First-principles data

baddeleyite (ZrO2), Cl–vacancy defect pair (Cl(O)–v(O)), charge -2, spin 1/2, on the O site with 4 Zr at a mean 2.21 Å and the O site with 3 Zr at a mean 2.09 Å, about C1 symmetry, nucleus: Zr with 6 O at 2.10 to 2.30 Å, with the most spin by PBEsol on HSE06 geometries (remark: hardly checked against measurements for such a metal; the orbital term is left out, and may be large; the isotropic part lacks core polarization) => b(⁹¹Zr) (axial hf coupling, A∥ = a + 2b) 5.21 MHz
HfZrO4 [Pc], F on O's site next to a vacancy of O, polar orthorhombic phase, Hf and Zr in alternate (001) planes, charge 0, spin 1/2, on the O site with 2 Hf and 1 Zr at a mean 2.11 Å and the O site with 2 Hf and 2 Zr at a mean 2.19 Å, about C1 symmetry, nucleus: Zr with 7 O at 2.03 to 2.30 Å, 3.56 Å from the atom with the most spin by DD-PBE0 on HSE06 geometries (remark: hardly checked against measurements for such a metal; the orbital term is left out, and may be large; the isotropic part lacks core polarization) => b(⁹¹Zr) (axial hf coupling, A∥ = a + 2b) -0.52 MHz